A neutral V_O center in YMoO3 in No. 62 was studied in DFT-r2SCAN, where its change of the net moment by a vacancy equals 0.00 μB.

Within DFT-r2SCAN, a neutral V_Mo center in ScMoO4 in No. 60 is found to have a change of the net moment by a vacancy of 6 μB.